We ran DFT (r2SCAN) on a Ga atom (bonded to 5 O; 2.08 Å from the defect) at an O vacancy holding one H (charge -1; as H on metal; the missing O was bonded to 2 Ga and 2 Zn; nearest metals Ga at 1.4 Å, Ga at 1.7 Å, Ga at 2.1 Å, Ga at 3.0 Å and Ga at 3.6 Å) in amorphous Ga-Zn-O with Ga:Zn = 5:1 (remark: not checked against measurements; a learned potential made the glass; metals trap two of the electrons, and in HSE06 such forms are almost never as stable as charge +1; without the cell's charged background, about 0.2 eV higher per unit of positive charge; with the core hole its sign may differ) and found that its initial-state Ga 1s binding energy relative to the average for gallium in the defect-free film is -0.17 eV and its change in the atom's initial-state Ga 1s binding energy on introducing the defect is -0.27 eV.
We ran DFT (r2SCAN) on a Ga atom (bonded to 4 O; 3.52 Å from the defect) at interstitial H (charge -1; as a hydroxyl; nearest metals Zn at 2.3 Å, Zn at 2.5 Å, In at 2.6 Å, In at 2.6 Å and Ga at 3.0 Å) in a-InGaZnO4 model prepared by cooling at 3 K/ps (remark: not checked against measurements; a learned potential made the glass; it may ionize in a larger cell; metals trap two of the electrons, and in HSE06 such forms are almost never as stable as charge +1; without the cell's charged background, about 0.2 eV higher per unit of positive charge; with the core hole its sign may differ) and found that its initial-state Ga 1s binding energy relative to the average for gallium in the defect-free film is -0.05 eV and its change in the atom's initial-state Ga 1s binding energy on introducing the defect is -0.05 eV.
When a Ga atom (with a share of the trapped electrons; neighbours O at 1.99, 2.02, 2.13 and 2.26 Å; nearest metal Ga at 2.45 Å; 1.45 Å from the defect) at an O vacancy (charge 0; the missing O was bonded to 3 Ga; nearest metals Ga at 1.4 Å, Ga at 1.5 Å, Ga at 2.3 Å, Ga at 3.2 Å and Ga at 3.6 Å) in amorphous Ga2O3 is calculated with DFT (r2SCAN) (remark: not checked against measurements; a learned potential made the glass; with the core hole its sign may differ), the initial-state Ga 1s binding energy relative to the average for gallium in the defect-free film is -0.14 eV and the change in the atom's initial-state Ga 1s binding energy on introducing the defect is -0.14 eV.
We ran DFT (r2SCAN) on a Ga atom (bonded to 5 O; 3.61 Å from the defect) at an O vacancy (charge 0; the missing O was bonded to 1 In, 1 Ga and 1 Zn; nearest metals Ga at 1.6 Å, Zn at 1.6 Å, In at 2.0 Å, In at 3.5 Å and Ga at 3.6 Å) in amorphous 2:1:2 indium-gallium-zinc oxide (remark: not checked against measurements; a learned potential made the glass; with the core hole its sign may differ) and found that its initial-state Ga 1s binding energy relative to the average for gallium in the defect-free film is 0.13 eV and its change in the atom's initial-state Ga 1s binding energy on introducing the defect is -0.08 eV.
We ran DFT (r2SCAN) on a Ga atom (bonded to 5 O and 1 H; to 4 O without the defect; 1.55 Å from the defect) at an O vacancy holding one H (charge -1; as H on metal; the missing O was bonded to 1 In, 1 Ga and 2 Zn; nearest metals Ga at 1.5 Å, Zn at 1.9 Å, Zn at 2.6 Å, In at 2.7 Å and Ga at 3.6 Å) in amorphous 1:3:2 indium-gallium-zinc oxide (remark: not checked against measurements; a learned potential made the glass; it may ionize in a larger cell; metals trap two of the electrons, and in HSE06 such forms are almost never as stable as charge +1; without the cell's charged background, about 0.2 eV higher per unit of positive charge; with the core hole its sign may differ) and found that its initial-state Ga 1s binding energy relative to the average for gallium in the defect-free film is -0.33 eV and its change in the atom's initial-state Ga 1s binding energy on introducing the defect is -0.36 eV.